Computed values

Q: What does PET-OMat-S+D3(BJ) (machine-learned potential) give for a neutral S vacancy (site 6 of 6) in Zn7S6Te (R3m) (42-atom cell, from the pure elements)?
A: The ΔE_f is 3.5 eV.

Task: estimate the MACE-MPA-0 (machine-learned potential) result for a neutral carbon-site vacancy (VC) in Ti4CSb2P (P-3m1, No. 164) (32-atom supercell, elemental reference states).
Answer: ΔE_f 2.6 eV

Q: What does GGA-PBEsol give for a neutral hydrogen interstitial defect (H(i)) in RuNi6Zn (P4/mmm, No. 123) (periodic cell with 32 atoms)?
A: The DOS within ~0.4 eV of E_F is 1.326 states/eV per atom.

Q: What does MACE-MPA-0 (machine-learned potential) give for ordered InAs0.4Sb0.6 (Imm2, No. 44) (remark: without LO-TO splitting)?
A: The ω_max(Γ) is 200 cm^-1.

Task: estimate the rVV10 result for a sheet of NdTe3 (Cmcm) (2 layers).
Answer: average nearest-neighbor distance ⟨d_NN⟩ 3.200 angstrom, vertical distance between the top and bottom atoms 22.64 angstrom and mean spacing of neighbouring layers 13.21 angstrom

Q: What does GGA-PBEsol give for a (101) film of IrAuSn4 (~11 Å thick ({111} of the parent cubic lattice), outermost Sn replaced by Pb)?
A: The average nearest-neighbor distance ⟨d_NN⟩ is 2.746 angstrom, the vertical distance between the top and bottom atoms is 9.785 angstrom and the separation between a replacement atom and the closest atom in the rest of the thin film is 2.844 angstrom.

Task: estimate the r2SCAN+rVV10 result for NaHg5S6 (P1) (close pair).
Answer: shortest Na–Na distance 3.676 angstrom

Q: What does MACE-MPA-0+D3(BJ) (machine-learned potential) give for a neutral zinc-site vacancy (VZn) (site 2 of 2) in a sheet of Zn2In2S5 (36-atom supercell, elemental reference states)?
A: The ΔE_f is 1.0 eV.

Task: estimate the HSE06 result for a neutral scandium-site vacancy (VSc) (site 1 of 2) in Sc6Ge2PTe3 (C2/m, No. 12) (36-atom supercell, elemental reference states) (remark: doubtful: it includes the strain energy of another functional's geometry).
Answer: ΔE_f 3.5 eV

Q: What does HISS give for cobalt on the nickel site (CoNi) (site 4 of 5) in PtNi7Ge8 (Cm, No. 8) (site fraction 1/14)?
A: The DOS within ~0.4 eV of E_F is 0.200 states/eV per atom.

Q: What does LDA+SOC give for a neutral Se-on-Pt antisite (site 2 of 2) in Zr2Pt3Se10 (P-3m1) (45-atom cell)?
A: The DOS within ~0.4 eV of E_F is 0.227 states/eV per atom.

Q: What does LAK give for Ta6RhNi (Pm-3)?
A: The DOS within ~0.4 eV of E_F is 0.683 states/eV per atom.

Q: What does r²SCAN give for the (100) surface of HfCu2Si2 (I4/mmm) (5.5 Å film)?
A: The average nearest-neighbor distance ⟨d_NN⟩ is 2.396 angstrom, the film thickness (nucleus to nucleus) is 4.015 angstrom and the shortest interatomic distance d_min is 2.286 angstrom.

Task: estimate the evGW@r2SCAN result for BaHCl2 (P2/m, No. 10).
Answer: calculated band gap 9.0 eV

Task: estimate the r²SCAN result for the (11-20) face of La2AuZnSi2 (P-6m2, No. 187) (d_slab = 4.3 Å).
Answer: DOS within ~0.2 eV of E_F 0.847 states/eV per atom

Task: estimate the PET-OMat-S (machine-learned potential) result for Sc2Pt7RhIn6 (Pm, No. 6).
Answer: heat of formation -0.6 eV/atom